First-principles data

- clean hexagonal La2O3(0001) after uptake of 11.6 HF/nm², simulation cell with a 1.20 nm² cross-section parallel to the surface: r²SCAN+rVV10 (remark: a rebuilt layer, which a real surface needn't reach) Bader charge averaged over added fluorine atoms that each bind 4 La and sit over 0.6 Å below one or more of those -0.83 e, d_avg(F–La) for introduced F bound to 4 La (the highest of them more than 0.6 Å above that F) 2.506 angstrom
- gallium nitride, Ca_Ga-V_N associate, charge +1, spin 1/2, about Cs symmetry, nucleus: Ga with 3 N at 1.88 to 1.90 Å, with the most spin, mean of 2 alike: HSE06 hybrid DFT (remark: the isotropic part lacks core polarization) gallium-69 hyperfine parameter along the principal axis of weakest coupling 71.3 MHz, intermediate-magnitude principal value of the ⁶⁹Ga hyperfine tensor 71.8 MHz, ⁶⁹Ga principal hyperfine coupling constant (largest in magnitude) 176 MHz